Calculated properties

lutetium copper silicide (LuCuSi) (P6$_3$/mmc, No. 194), (11-20) slab, 8.1 Å film; N12 (remark: doubtful: it includes the strain energy of another functional's geometry); specific surface energy: 1.88 J/m²
(010)-oriented Ag$_2$GeSSe$_2$ surface (Cmc2$_1$, No. 36), 3.6 Å film; PET-OMAD-S (machine-learned potential); specific surface energy: 0.24 J/m²
iron boride (Fe$_3$B$_4$) (Immm, No. 71), (010) slab, 7.4 Å film; r2SCAN (remark: doubtful: it includes the strain energy of another functional's geometry); specific surface energy: 2.71 J/m²
Pd$_2$Au$_5$Ag$_2$ intermetallic (C2/m, No. 12), (001) slab, 8.1 Å film; SCAN+rVV10 (remark: doubtful: it includes the strain energy of another functional's geometry); specific surface energy: 1.47 J/m²
zirconium titanium arsenide (ZrTiAs) (I4/mmm, No. 139), (100) slab, 7.5 Å film; r2SCAN+SOC (remark: doubtful: it includes the strain energy of another functional's geometry); specific surface energy: 1.98 J/m²
calcium tantalum nitride (Ca$_3$TaN$_3$) (Cmcm, No. 63), (001) slab, 5.1 Å film; N12 (remark: doubtful: it includes the strain energy of another functional's geometry); specific surface energy: 0.69 J/m²
beryllium cadmium selenide (BeCdSe$_2$) (Pmc2$_1$, No. 26), (110) slab, 13.5 Å film; r2SCAN; specific surface energy: 0.32 J/m²
(100)-oriented LiMgBN$_2$ surface (I-4m2, No. 119), 7.6 Å film; revTPSS (remark: doubtful: it includes the strain energy of another functional's geometry); specific surface energy: 0.70 J/m²